Computed values

Compound; System; Theory; Remark; Result
4H-SiC; Rhᵢ center, 4H polytype, charge 0, spin 1/2, about C1 symmetry, nucleus: C with 3 Si at 1.77 to 1.97 Å and 1 Rh at 1.96 Å, with the most spin; r2SCAN on HSE06 geometries; -; atomic spin population (Voronoi partitioning) 0.417 electrons
Co substituting for Sc at the Σ11 (113)[1-10] symmetric tilt grain boundary in L12 Al3Sc; 1.81 solute atoms per nm²; LDA + Landauer transport; "the same calculation in r2SCAN missed its lab check on pure metals' clean boundaries; the functionals differ widely on the added resistance; what a magnetic solute adds depends strongly on the functional; the functionals differ on the solute's moment; may not be converged; its magnetic state is unsure"; "spin-up channel area-specific resistance 3.66 fΩ m²; spin-down resistance-area product 3.66 fΩ m²"
the gas-phase protolysis ScCp2Cl + CH3CH2OH → Sc(CH3CH2O)Cp2 + HCl; -; ωB97X-D3(BJ); -; "298 K reaction entropy at 1 bar -32.7 J/(mol K); reaction zero-point energy change ΔE_ZPE -12.8 kJ mol⁻¹"
a-SiOCN containing 11 at.% H (Si₄₀O₄₀N₁₈C₁₀H₁₄ cell); reaction Si-O + CH3OH → Si-OCH3 + H-O of one molecule with one Si-O bond, attack on the Si of an SiO4 unit at one 1.63 Å bond chosen for a low saddle point, leaving O shared by 2 Si with a bridging angle of 144°; transition-state theory on r2SCAN+rVV10; "not checked against measurements; the glass is a bond-switching model; may be several orders of magnitude too high; no tunnelling or back reaction"; "base-10 logarithm of the unimolecular rate constant in s⁻¹ for reaction of the pre-reactive complex at 25 °C -0.4; log₁₀ of the pseudo-first-order rate constant per bond in s⁻¹, in equilibrium with gas at 1 bar and 25 °C -0.4"
oxidation of the Ge–Si bond in SiGe (modeled by the cluster GeH₂(SiH₃)-SiH₃) by H₂O₂ combined with HCl in aqueous solution; 3 additional explicit water molecules, 1 M preassociated etchant, single-step oxidation; r2SCAN-D4/SMD//B3LYP-D4; this method missed its lab check; Gibbs energy of the transition state relative to the separated reactants (Ge-O forms, Si-O forms, Ge-Si breaks, O-O breaks and 2 H transfers, 25 °C) 99.5 kJ mol⁻¹
single bismuth atom on the (111) face of gold; -; RPBE; the same calculation in r2SCAN+rVV10 missed its lab check on metal adatoms; atomic adsorption energy with respect to the isolated atom (negative means binding) -2.414 eV
the reaction Ir(acac)3* → Ir(acac)2* + acac* on Ir(211) precovered with 5.5 CH3 per nm²; 1.82 nm² cell, acac: acetylacetonate; r2SCAN+rVV10//rev-vdW-DF2; the same calculation in rev-vdW-DF2 missed its lab check on clean surfaces' barriers; "energy barrier for the surface reaction from the adsorbed initial state 2.49 eV; saddle-point energy with respect to the gaseous reactant 0.82 eV"
amorphous ternary oxide containing gallium and zinc in a mole ratio of 1 to 1; "Zn atom (bonded to 3 O; 2.37 Å from the defect) at interstitial H (charge -1; as a hydroxyl; nearest metals Zn at 2.4 Å, Zn at 2.5 Å, Ga at 2.6 Å, Zn at 2.7 Å and Ga at 2.9 Å)"; LAK on r2SCAN geometries; "such values missed their lab check; a learned potential made the glass; metals trap two of the electrons"; ⁶⁷Zn quadrupole coupling C_Q (eQV_zz/h) 47.8 MHz
single-layer WSe₂ with an amorphous HfO₂ overlayer; "W atom (bonded to 5 Se at 2.50 to 2.52 Å; 2.6 Å from the defect's centre; 3.1 Å into the monolayer WSe2 from the other interface) at a Se vacancy (charge -1; spin moment 1 μB; 1.6 Å into the monolayer WSe2 from the interface) in a stack"; HSE06 ΔSCF on HSE06+D3(BJ) geometries; "atoms' shifts narrowly missed their lab check; one small model of the interface; the mean of any spin-split line"; ΔBE (W 4f, same atom, with defect minus without) -0.73 eV
SiHI2 adsorbed on Si-terminated IrSi(011) (axes b < a < c) precovered with 2.5 CH2CHCH2 per nm²; in-plane cell area 1.57 nm²; rev-vdW-DF2; the layer rearranges into a higher form than its reference, and a lower one may exist; "sum of net atomic Bader charges over the adsorbate 0.35 e; adsorption-induced work function change 0.18 eV; maximum harmonic vibrational wavenumber of the adsorbate 1498 cm-1"
Mo(110)-(2×1)-O (θ = 1/2, 3-fold hollow sites); "C atom (in C4H10O3P; bonded to 2 H, C and P) of reacted BuPO3H2 (split into C4H10O3P (on Mo) and H (on O)), adsorption density 0.55 nm⁻²"; r2SCAN ΔSCF on r2SCAN+rVV10 geometries; "not checked against measurements; other products may be lower"; "core-level C 1s binding-energy shift (relative to C bonded to 2 H, C and P in gaseous BuPO3H2, after adding the adsorbate-free surface's work function) -0.49 eV; initial-state part of the C 1s shift (relative to C bonded to 2 H, C and P in gaseous BuPO3H2, after adding the adsorbate-free surface's work function) 1.05 eV; final-state (screening) part of the C 1s shift (relative to C bonded to 2 H, C and P in gaseous BuPO3H2, after adding the adsorbate-free surface's work function) -1.54 eV"
amorphous SiO_x network with stoichiometry x = 1.5 (represented by Si₄₄O₆₆); one HF molecule, at one cell's bottleneck, in a ring of 7 Si and 7 O atoms, centred 2.33 Å from the nearest atom of the undisturbed glass, closest contact H to O 1.53 Å; PBE0-D3(BJ) on r2SCAN+rVV10 geometries; "not checked against measurements; the glass is a bond-switching model"; "percolation barrier for permeation through the glass, measured from the free gas 0.21 eV; ETS − E_min for diffusion (TS: highest point of the easiest path through the glass, min: lowest-energy site) 0.68 eV"